First-principles data

We ran HSE06 on FrZnCmS3 (space group Cmcm, #63) and found that its theoretical least direct gap is 3.59 eV and its theoretical band gap with spin-orbit coupling is 3.41 eV.

When AlCu2SSe2 (space group Cc, #9) is calculated with r2SCAN, the formation energy is -0.63 eV/atom.

We ran r2SCAN+rVV10 on AgSb4Te7 (space group P-3m1) and found that its interband ε2 (3 eV) is 21 and its interband ε2 (5 eV) is 2.9.

We ran r2SCAN on SbSc4Si (space group C2/c, #15) and found that its mean Bader basin volume (Sc) is 15.7 Å³, its mean Bader basin volume (Si) is 28.7 Å³ and its mean Bader basin volume (Sb) is 39.1 Å³.

When C18H12N2NiO4 (space group C2/m) is calculated with r2SCAN+rVV10, the nearest neighbours (H–C) is 1.08 Å, the nearest neighbours (C–O) is 1.26 Å, the nearest neighbours (N–C) is 1.34 Å, the nearest neighbours (C–C) is 1.38 Å and the nearest neighbours (Ni–O) is 1.99 Å.

We ran r2SCAN+rVV10 on lithium thallium magnesium bromide (Li3Tl3MgBr8) (space group R-3m, #166) and found that its distance to the next valence band is 0.58 eV.

When yttrium copper silicide (Y2Cu2Si3) (space group Cmcm, #63) is calculated with r2SCAN, the volume is 17.2 Å³/atom.

When Sr3RhGe3 (space group Cmcm) is calculated with r2SCAN, the reflectance (450 nm) is 40 %, the reflectance (550 nm) is 47 %, the reflectance (633 nm) is 49 % and the reflectance (650 nm) is 48 %.